Simulation summary

Compound & Space group & Case & Method & Remark & Result \\
\hline
OH-terminated amorphous SiO$_2$ (4.1 OH nm⁻²) & - & reaction OH* + Hhfac → hfac* + H2O (Hhfac = hexafluoroacetylacetone (enol)), 1.45 nm² cell & optB88-vdW//r2SCAN+rVV10 & not checked against measurements; one patch of a glass that a learned potential made; the slab has a lower form & reaction energy (from the separated reactants to the adsorbed products) -0.56 eV; reaction energy (from the separated reactants to the separated products) -0.19 eV; desorption energy of the gaseous product 0.36 eV \\
rupture of the W–O bond of WO$_2$(OH)-OWO$_2$OH (a molecular model of WO$_3$) on attack by acetic acid in water & - & 3 further explicit waters, etchant at 1 mol/L, a path on which the metal first binds the new group & PBE0-D3(BJ)/SMD//B3LYP-D4 & this method missed its lab check; rough, as its top isn't a saddle; the metal has fewer neighbors than in many solids, so may react far more easily than its film; the metal may hold too few waters; ωB97M-V's barriers on metals are below measured ones; forms with a further bridge, which can be much lower, were left out & Gibbs energy barrier at 25 °C (largest rise from the reactants or any minimum reached first) 50.5 kJ/mol; log10 of the Eyring rate per bond in s⁻¹ (25 °C, 1 mol/L of etchant) 3.9 \\
the transition state of the gas-phase reaction C6H5NH2 + cyclo[OSiH2OSiH2] → C6H5NHSiH2OSiH2OH & - & singlet path; second reactant: a molecular model of a siloxane ring of two Si; surface modeled: silica & ωB97X-D3(BJ) & - & Si-N distance (forming bond) 1.90 Å; Si-N Mayer bond order (forming bond) 0.73 \\
interstitial H in amorphous In-Ga-Zn oxide (In:Ga:Zn = 4:2:3) & - & 168-atom sample no. 4 & DD-PBE0 & a learned potential made the glass; the activation energy is too high, to judge by measurements & long-range migration barrier from the deepest site (charge +1) 1.76 eV \\
asymmetric 27.8° grain boundary (2 -8 7)/(-10 4 1) (Σ13) in L12 Al3Li & - & - & LAK + Landauer transport & the same calculation in r2SCAN missed its lab check on pure metals' clean boundaries & specific resistance 0.757 fΩ m²; mean electron reflection probability 40.5 %; Landauer conductance per area 0.5356 ×10¹⁵ S/m² \\
B$_4$C & Cm, No. 8 & Zn in an interstitial position & hybrid DFT (HSE06) & a lower state may be missing; the host's gap may be too narrow; this method missed its lab check & transition level above valence band (+2/0) 2.26 eV; transition level below conduction band (+2/0) 1.54 eV; transition level above valence band (0/-2) 3.12 eV; transition level below conduction band (0/-2) 0.68 eV \\
gas-phase reaction InMe2(NiPr2) → InMe2(NHiPr) + propene & - & - & CCSD(T)//PBE0-D3(BJ) & not checked against measurements & activation enthalpy at 298 K (one step) 270.9 kJ/mol \\
dissociation of SnOI into SnI and O in the gas phase & - & - & r2SCAN-D4//ωB97X-D3(BJ) & not checked against measurements & bond dissociation energy at 0 K 3.56 eV \\
amorphous InGaZnO$_4$ cooled from the melt at 3 K/ps & - & O atom (bonded to 3 Ga at 1.86 to 2.10 Å), defect-free, quenched sample 1 & DFT (r2SCAN) & such values missed their lab check; a learned potential made the glass & quadrupole coupling C_Q of ¹⁷O 4.79 MHz; field-gradient asymmetry η 0.82 \\
Si(100)-2×1 fully covered by Br-Si-Si-Br dimers & - & one impact of a neutral 5 eV H atom, incident along the normal, aimed at a point 0.1 Å from the highest Si atom, on a line that passes 0.77 Å from Br 2.1 Å above the top and 0.10 Å from Si at the top, slab at 0 K, depths below the host's highest atom, negative above it & r2SCAN molecular dynamics & the total energy wasn't well conserved; one trajectory, not a mean & kinetic energy of the projectile (at 13.3 fs) 4.53 eV; kinetic energy of the projectile (at 15.5 fs) 2.65 eV; kinetic energy of the projectile (at 16.2 fs) 0.79 eV; kinetic energy of the projectile (at 41.7 fs) 4.29 eV; kinetic energy of the projectile (at 74.4 fs) 3.59 eV; kinetic energy of the projectile (at 108.9 fs) 2.26 eV \\
the reaction Ir(chd)* → Ir* + chd* on Ir(111) & - & chd: 1,3-cyclohexadiene & r2SCAN+rVV10//rev-vdW-DF2 & the same calculation in rev-vdW-DF2 missed its lab check; DFT didn't follow the whole path & activation barrier from the adsorbed reactant 1.05 eV \\
Al-Mo compound Al$_8$Mo$_3$ & C2/m, No. 12 & substitutional Cl (Cl_Mo) in the off-centre configuration, the 2a Mo site, cell with β = 101° & DFT (r2SCAN) & - & relaxation volume (220-site supercell) 11.6 Å³; distance from the defect atom to the nearest Al atom 2.35 Å; displacement of the Cl defect atom from the center of its site 1.00 Å \\
bare Mo(110) substrate & - & ordered monolayer of the thiol C12H26S (R-SH → RS* + ½ H2, R = dodecyl), 4.09 molecules per nm², 2 per cell & r2SCAN+rVV10 on rev-vdW-DF2 geometries & not checked against measurements & reaction energy per molecule (from the uncoated surface and the gas, negative if favourable) -3.62 eV; work function of the uncoated surface 4.77 eV \\
polar orthorhombic (Pca21) ZrO2 with Y on 6.25% of the cation sites, compensating vacancies on 1.56% of the O sites and uncompensated vacancies on 1.56% of the O sites & - & stress-free, one quasi-random Zr30Y2O62 cell, uniform polarization reversal with oxygen crossing the cation planes, through Pbcm & r2SCAN+rVV10 & - & mean travel of the anions relative to the cations 0.731 Å; effective charge of an anion over its travel -2.01 e \\
Sn at the coherent interface of Cu(111) with two sheets of h-BN & - & one solute atom per 0.66 nm², matched at 1:1 surface cells, rotated by 0°, BN strained by 0.7% and 0.7% & r2SCAN+rVV10 & the same calculation in r2SCAN missed its lab check; an idealized interface, with no sites tried inside the BN; includes a transfer of charge that parted faces wouldn't have & Rice-Wang change in the work of separation per solute atom (negative if embrittling) (solute on the BN fracture surface) 3.57 eV; change in the work of separation per area (solute on the BN fracture surface) 0.87 J/m² \\
Al-Sc compound Al$_3$Sc & Pm$\bar{3}$m, No. 221 & Si substituting for Al at the (111) antiphase boundary, with a shift of 1/2[1-10] & r2SCAN (VASP) & - & relaxation volume (far from the fault) -3.5 Å³ \\
Lu-Ru compound LuRu & Pm$\bar{3}$m, No. 221 & averaged over orientations, single crystal with fully diffuse surfaces & RPBE + a Boltzmann size-effect model & not checked against measurements; its bulk resistivity comes from a calculation that missed its lab check & thin-film resistivity at 295 K (5 nm thick) 17.3 μΩ cm; thin-film resistivity at 295 K (10 nm thick) 13.5 μΩ cm; thin-film resistivity at 295 K (20 nm thick) 11.5 μΩ cm; thin-film resistivity at 295 K (50 nm thick) 10.3 μΩ cm \\
amorphous InGaZnO_x (In/Ga/Zn molar ratio 2/3/1) & - & In atom (bonded to 6 O at 2.07 to 2.48 Å), defect-free, quenched sample 2 & r2SCAN with semicore states & such values missed their lab check, which had only other elements; a learned potential made the glass; the sign means little, as η is near 1 & quadrupole coupling C_Q of ¹¹⁵In 254 MHz \\
gaseous Ga(NH2)3 & - & name: triamidogallium & B2GP-PLYP-D3(BJ)//ωB97X-D3(BJ) & not checked against measurements & adiabatic ionization energy 8.76 eV \\
O interstitial at the asymmetric Σ27 (1 $\bar{4}$ 1)/($\bar{1}$1 $\bar{4}$ 5) grain boundary in fcc Cu (35.4° misorientation) & - & site ranked 3 of 91 from the most stable by a learned potential, 1.23 solute atoms per nm² & PBEsol + Landauer transport & the same calculation in r2SCAN missed its lab check on pure metals' clean boundaries & specific resistance added to the clean boundary's 0.15 fΩ m²; specific resistance 0.318 fΩ m²; mean electron reflection probability 26.5 %; Landauer conductance per area 0.8331 ×10¹⁵ S/m² \\
gas-phase ion-pair formation e⁻ + GeH3Ph → GeH2Ph⁺ + H⁻ + e⁻ & - & - & ωB97M-V//ωB97X-D3(BJ) & not checked against measurements & thermochemical threshold energy at 0 K 9.50 eV \\
boron-doped wurtzite AlN (16.7% of cation sites) & - & (0001) film at -2% biaxial strain, one quasi-random Al40B8N48 cell & DFT (LDA) & not checked against measurements & lattice constant a 2.942 Å; lattice constant c 4.870 Å \\
electron-impact ion-pair formation from gas-phase CS$_2$ giving CS⁺ and S⁻ & - & - & ωB97M-V//ωB97X-D3(BJ) & not checked against measurements & thermochemical threshold energy at 0 K 13.92 eV \\
β-Si3N4(10-10) with 4.5 NH2 and 4.5 NH per nm² & - & reaction N-H* + HfCl4 → N-HfCl3* + HCl (first ligand exchange), 1.32 nm² cell & rev-vdW-DF2//r2SCAN+rVV10 & not checked against measurements & adsorption energy before reaction (negative if bound) -1.86 eV; reaction energy (from the separated reactants to the separated products) -0.42 eV; reaction energy (from the separated reactants to the separated products, at the best site found) -0.62 eV; reaction energy (from the separated reactants to the adsorbed products, before desorption) -1.81 eV; desorption energy of the gaseous product 1.39 eV \\